First-principles data

compound  space group  system  theory  median free path (heat carriers) [nm]  median speed (heat carriers) [km/s]  median lifetime (heat carriers) [ps]
orthorhombic ordered Mg0.5Zn0.5Se  Pmn2_1, No. 31  at a temperature of 300 K  r2SCAN+rVV10  110  2.2  47